First-principles data

cubic FeNi$_{7}$ (space group Fm-3m); r2SCAN meta-GGA; R(450 nm): 63 %; R(550 nm): 67 %; R(633 nm): 70 %; R(650 nm): 70 %
tetragonal La$_{2}$Ag$_{3}$In$_{4}$Al (space group P-4m2); r2SCAN meta-GGA; R(450 nm): 50 %; R(550 nm): 52 %; R(633 nm): 54 %; R(650 nm): 55 %
tetragonal Ca$_{2}$Pt$_{4}$GaSn$_{3}$ (space group P-4m2); r2SCAN meta-GGA; R(450 nm): 46 %; R(550 nm): 63 %; R(633 nm): 64 %; R(650 nm): 66 %
rhombohedral Sr$_{4}$Zn$_{2}$Ga (space group R-3m); r2SCAN meta-GGA; R(450 nm): 58 %; R(550 nm): 61 %; R(633 nm): 63 %; R(650 nm): 64 %
cubic La$_{6}$Pt$_{13}$In$_{4}$ (space group Im-3m); r2SCAN meta-GGA; R(450 nm): 47 %; R(550 nm): 48 %; R(633 nm): 54 %; R(650 nm): 54 %
TaNbMoCr (space group F-43m); r2SCAN meta-GGA; R(450 nm): 55 %; R(550 nm): 55 %; R(633 nm): 54 %; R(650 nm): 54 %
hexagonal CaPd$_{2}$Pt$_{3}$ (space group P6/mmm); r2SCAN meta-GGA; R(450 nm): 63 %; R(550 nm): 64 %; R(633 nm): 66 %; R(650 nm): 66 %
monoclinic Mg$_{3}$Ag$_{4}$Ga$_{4}$ (space group C2/m); r2SCAN meta-GGA; R(450 nm): 73 %; R(550 nm): 73 %; R(633 nm): 73 %; R(650 nm): 72 %
rhombohedral La$_{2}$Rh$_{3}$Pt (space group R-3m); r2SCAN meta-GGA; R(450 nm): 52 %; R(550 nm): 58 %; R(633 nm): 65 %; R(650 nm): 66 %
tetragonal ScHfBi (space group I4/mmm); r2SCAN meta-GGA; R(450 nm): 43 %; R(550 nm): 36 %; R(633 nm): 46 %; R(650 nm): 47 %
orthorhombic Ti$_{6}$MnFe$_{5}$ (space group Cmmm); r2SCAN meta-GGA; R(450 nm): 62 %; R(550 nm): 60 %; R(633 nm): 60 %; R(650 nm): 59 %
monoclinic RuSbP (space group P2$_{1}$/c); r2SCAN meta-GGA; R(450 nm): 42 %; R(550 nm): 40 %; R(633 nm): 39 %; R(650 nm): 39 %
trigonal Mg$_{6}$RhAg$_{2}$ (space group P-3m1); r2SCAN meta-GGA; R(450 nm): 72 %; R(550 nm): 71 %; R(633 nm): 70 %; R(650 nm): 69 %
orthorhombic Ga$_{5}$Ge (space group Cmmm); r2SCAN meta-GGA; R(450 nm): 91 %; R(550 nm): 90 %; R(633 nm): 89 %; R(650 nm): 89 %
tetragonal Sc$_{3}$AuZn$_{2}$ (space group P4/mmm); r2SCAN meta-GGA; R(450 nm): 40 %; R(550 nm): 46 %; R(633 nm): 48 %; R(650 nm): 48 %
hexagonal HfTiAs$_{2}$ (space group P6$_{3}$mc); r2SCAN meta-GGA; R(450 nm): 39 %; R(550 nm): 45 %; R(633 nm): 50 %; R(650 nm): 50 %